HSE06 predicts that Ba9Dy4Ga2O18 [P-3c1] has a density of 7.01 g/cm³ and an E_compound − E_competing phases of 45 meV/atom.

PBE predicts that diiron silicide [P3̄m1, trigonal] has a density of 7.17 g/cm³, an E_compound − E_competing phases of -1 meV/atom, a cohesive energy (E_coh) of 5.18 eV/atom and a Fermi-level density of states of 0.33 per eV per atom. In experiments on Fe2Si (phase not stated), the density is 7 g/cm³.

r²SCAN+rVV10 predicts that BaTaS3 [P63/mmc] has a density of 5.93 g/cm³, a cohesive energy (E_coh) of 5.74 eV/atom and a Fermi-level density of states of 0.22 per eV per atom. Experimentally, it has a density of 5.8 g/cm³ (hexagonal, BaVS3 type).

r2SCAN gives MnRe [Fd3̄m, cubic] a density of 14.26 g/cm³, an E_compound − E_competing phases of -25 meV/atom, a cohesive energy (E_coh) of 5.41 eV/atom and a Fermi-level density of states of 0.34 per eV per atom.

r2SCAN predicts that tetragonal palladous oxide has a density of 8.13 g/cm³, an E_compound − E_competing phases of -128 meV/atom, a cohesive energy (E_coh) of 4.06 eV/atom and a Fermi-level density of states of 0.19 per eV per atom. In experiments on PdO (P42/mmc), the density is 8.3 g/cm³ and the cohesive energy is 741 kJ/mol (heats of formation).

r²SCAN+D4 predicts that TiI₂F₂ [I4/mmm, tetragonal] has a density of 4.37 g/cm³.

r²SCAN+U+rVV10 gives MnVBr6 [R-3] a density of 4.69 g/cm³, an E_compound − E_competing phases of 103 meV/atom and a Fermi-level density of states of 0.04 per eV per atom.

r²SCAN+rVV10 gives CsCoO2 [Cmcm] a density of 4.33 g/cm³, an E_compound − E_competing phases of 39 meV/atom and a cohesive energy (E_coh) of 4.32 eV/atom.

PBEsol gives Li2Mg2GeO5 [P21] a density of 3.21 g/cm³.

r2SCAN gives orthorhombic dichromium boride a density of 6.80 g/cm³, an E_compound − E_competing phases of 58 meV/atom, a cohesive energy (E_coh) of 4.61 eV/atom and a Fermi-level density of states of 0.53 per eV per atom. Measurements on it find a density of 6.53 g/cm³ (orthorhombic, calculated from the unit cell).

r²SCAN+U gives Na2CuNiO4 [P2/m] a density of 4.63 g/cm³.

r2SCAN gives CaMn4Sn2 [P42/mnm] a density of 5.69 g/cm³, an E_compound − E_competing phases of 30 meV/atom, a cohesive energy (E_coh) of 3.31 eV/atom and a Fermi-level density of states of 0.18 per eV per atom.

r²SCAN+U gives Ti₅Fe₃O₁₂ [P1, triclinic] a density of 4.67 g/cm³ and an E_compound − E_competing phases of 58 meV/atom.

r²SCAN+U gives CsFeS₂O₈ [P3̄m1, trigonal] a density of 3.22 g/cm³ and an E_compound − E_competing phases of 28 meV/atom.

r²SCAN+rVV10 predicts that AlSbSe₂S [Pnma, orthorhombic] has a density of 4.84 g/cm³, an E_compound − E_competing phases of 55 meV/atom and a cohesive energy (E_coh) of 3.68 eV/atom.

r2SCAN predicts that K₅RbO₃ [I4̄m2, tetragonal] has a density of 2.71 g/cm³, an E_compound − E_competing phases of 35 meV/atom and a cohesive energy (E_coh) of 2.62 eV/atom.

PBE gives Ho₅CaIO₁₂ [P1, triclinic] a density of 7.45 g/cm³ and an E_compound − E_competing phases of -54 meV/atom.

PBE predicts that tetragonal perovskite strontium hafnium oxide has a density of 7.46 g/cm³, an E_compound − E_competing phases of 8 meV/atom and a cohesive energy (E_coh) of 6.80 eV/atom. Measurements on SrHfO3 (orthorhombic perovskite, Pnma) find a density of 7.6 g/cm³.

r²SCAN+rVV10 gives ThGaBaRbTe₅ [Cmc2₁, orthorhombic] a density of 5.69 g/cm³, an E_compound − E_competing phases of 39 meV/atom and a cohesive energy (E_coh) of 4.07 eV/atom.

PBE predicts that Eu2Mg [I4/mcm] has a density of 4.89 g/cm³, an E_compound − E_competing phases of 57 meV/atom, a cohesive energy (E_coh) of 1.81 eV/atom and a Fermi-level density of states of 1.43 per eV per atom.

r²SCAN+rVV10 gives α-beryllium dichloride [Ibam, orthorhombic] a density of 2.04 g/cm³, an E_compound − E_competing phases of 16 meV/atom and a cohesive energy (E_coh) of 3.86 eV/atom. Experiment gives it a density of 1.9 g/cm³ (orthorhombic, 298 K). Experiment gives BeCl2 (phase not stated) a cohesive energy of 3.742 eV per atom.

r²SCAN+rVV10 predicts that NiTl₂F₄ [I4/mmm, tetragonal] has a density of 8.07 g/cm³, an E_compound − E_competing phases of -9 meV/atom and a cohesive energy (E_coh) of 3.98 eV/atom.

r2SCAN predicts that Ga₃RhNi₂Y₃ [P6̄2m, hexagonal] (no spin) has a density of 7.08 g/cm³, a cohesive energy (E_coh) of 4.66 eV/atom and a Fermi-level density of states of 0.817 per eV per atom.

r2SCAN gives Zr₂NiS₄ [Cm, monoclinic] a density of 4.53 g/cm³, an E_compound − E_competing phases of -18 meV/atom and a cohesive energy (E_coh) of 5.55 eV/atom.

r²SCAN+U predicts that CrPtKF₆ [F4̄3m, cubic] has a density of 4.80 g/cm³ and an E_compound − E_competing phases of 223 meV/atom.

r2SCAN gives Tl₂Cd₂BaK [P6₃/mmc, hexagonal] a density of 6.57 g/cm³, an E_compound − E_competing phases of 40 meV/atom, a cohesive energy (E_coh) of 1.81 eV/atom and a Fermi-level density of states of 0.72 per eV per atom.

r2SCAN predicts that K9Mn2As2F7 [I4/mmm] has a density of 2.89 g/cm³, an E_compound − E_competing phases of 51 meV/atom, a cohesive energy (E_coh) of 3.51 eV/atom and a Fermi-level density of states of 0.02 per eV per atom.

r²SCAN+rVV10 gives W₂TeCl₅ [C2/m, monoclinic] a density of 5.46 g/cm³, an E_compound − E_competing phases of 70 meV/atom and a cohesive energy (E_coh) of 4.06 eV/atom.

r2SCAN predicts that Ti₃CN [Imm2, orthorhombic] has a density of 4.79 g/cm³, an E_compound − E_competing phases of 31 meV/atom, a cohesive energy (E_coh) of 6.58 eV/atom and a Fermi-level density of states of 0.38 per eV per atom.

r2SCAN gives NbBiK₂O₆ [Ima2, orthorhombic] a density of 5.76 g/cm³, an E_compound − E_competing phases of 34 meV/atom and a cohesive energy (E_coh) of 4.75 eV/atom.

r²SCAN+rVV10 predicts that KAcTc2O6 [P4/mmm] has a density of 7.36 g/cm³ and an E_compound − E_competing phases of 7 meV/atom.

r2SCAN predicts that PtFeMn₆Ge [Pm, monoclinic] has a density of 8.61 g/cm³, a cohesive energy (E_coh) of 3.95 eV/atom and a Fermi-level density of states of 0.489 per eV per atom.